| compound | space group | system | theory | remark | result |
|---|---|---|---|---|---|
| monoclinic Sc3CuGe3 | C2/m | - | r2SCAN meta-GGA | - | λ⟨ω²⟩ (r2SCAN, with any SOC correction) 120 meV²; ω_log 18.5 meV |
| tetragonal RbNi4As3 | P4/mmm | - | GGA-PBEsol | - | bulk elastic modulus 62 GPa |
| CuBeGaSe3 | C2221 | - | r2SCAN meta-GGA | - | total magnetic moment per atom 0.0 μB per atom |
| tetragonal NiSb2O4 | P4_2/mbc | - | r2SCAN+U+rVV10 | - | modulus of elasticity in shear 20 GPa; tensile modulus 54 GPa |
| tetragonal Sc2IrO6(110) | P4_2/mnm | - | r2SCAN meta-GGA | - | work function Φ 6.5 eV |
| monoclinic HgZn2Te3 | Cc | - | perturbation theory (r2SCAN) | - | high-frequency dielectric constant ε∞ used in the AMSET calculation 9.3 |
| CaGa2Ge2O8 | P-1 | - | r2SCAN+rVV10 | - | modulus of elasticity in shear 29 GPa; tensile modulus 76 GPa |
| orthorhombic PbAl2O5 | Cmcm | - | r2SCANh | - | optical permittivity ε_opt 3.78; lowest optical phonon frequency ω_opt(Γ) -93 cm^-1; ω_max(Γ) with LO–TO splitting 863 cm^-1 |
| In2TeSe4 | I4/m | - | r2SCAN+rVV10 | - | atomic volume 28 Å3/atom |
| Sr2O(CN2) | R-3m | - | HSE06 hybrid DFT | - | calculated bandgap 4.9 eV |
| monoclinic Bi2W3O12 | P2_1/c | gap: HSE06, wavelength: 589, thickness: 500 | r2SCAN with independent particles and HSE06's gap, at 589 nm | - | sub-direct-gap refractive index n(589 nm) 2.239; birefringence at 589 nm (if below the direct band gap) 0.076 |
| monoclinic Y2MnFeO6(010) | P2_1/c | - | r2SCAN meta-GGA | - | surface energy σ 1.2 J m⁻² |
| cubic Ti2VW | Fm-3m | - | r2SCAN meta-GGA | - | bulk elastic modulus 164 GPa |
| rhombohedral Tm2MgC | R-3m | - | r2SCAN meta-GGA | 4f moments left out; the magnetic order is undecided | total magnetic moment per atom 0.1 μB per atom |
| monoclinic Cd2Ge2AsP3 | C2 | temperature: 300 | Boltzmann equation in PET-MAD, on a structure that the potential relaxed and DFT didn't | - | proportion of lattice thermal conductivity due to interband phonon tunnelling at 300 K (Boltzmann transport, machine-learned interatomic potential) 0.51 %; four-phonon scattering fraction for heat-carrying phonons at 300 K (BTE, MLIP) 9.5 %; phonon mean free path at which the normalized cumulative κL reaches 0.5 (BTE with an MLFF, T = 300 K) 263.3 nm; BTE-calculated a-axis lattice thermal conductivity κL at T = 300 K using a machine learning potential (MLP) 10.08 W m-1 K-1; lattice thermal conductivity κb at 300 K from BTE calculations with an ML potential 9.87 W m-1 K-1; lattice thermal conductivity along [001] at 300 K obtained by solving the BTE with MLIP force constants 10.52 W m-1 K-1 |
| orthorhombic Ta7W5(120) | Cmmm | - | r2SCAN meta-GGA | - | surface energy σ 3.1 J m⁻² |
| orthorhombic CaBi4O9 | Cmc2_1 | - | r2SCAN+rVV10 | - | bulk elastic modulus 73 GPa |
| monoclinic Ca2Hf3O8 | C2/m | - | PBE0 | without LO-TO splitting | highest Γ-point phonon frequency 665 cm^-1 |
| tetragonal Sc2S | P4/nmm | - | r2SCAN meta-GGA | - | spectral width of the hyperbolic region 0.00 eV; CIELAB chroma C*ab 15; CIELAB L* 72; colour coordinate a* 7; CIELAB b* 13; minimum plasma energy over polarizations 2.13 eV |
| cubic Zr3In2N | P4_132 | - | r2SCAN meta-GGA | - | mass density 7.84 g/cc; ΔE vs. competing phases 102 meV atom⁻¹; cohesive energy 5.30 eV/atom; electronic DOS g(EF) 0.59 per eV per atom |
| CuAlTe2 | I-42d | - | r2SCAN with the gap of HSE06, with independent particles | - | k_film(193 nm) 2.61; film n at 193 nm 2.17 |
| monoclinic AgBr2 | C2/m | - | GGA-PBEsol | - | electrical resistivity due to phonon scattering at 300 K along the least resistive direction 40.34 uOhm cm; maximum-to-minimum directional resistivity ratio 178.77; electron-phonon resistivity at 77 K in the Ziman approximation 17.13 uOhm cm; relative temperature coefficient of the electron-phonon resistivity, d(ln ρ)/dT, at 300 K 0.343 % per K; Drude relaxation time at 300 K 5.2 fs; plasma frequency (PBEsol) 3.43 eV |
| orthorhombic RbCuO2 | Cmcm | - | r2SCAN meta-GGA | - | εs 6 |
| orthorhombic KTlS3 | Cmc2_1 | - | r2SCAN+rVV10 | - | formation energy -0.6 eV/atom |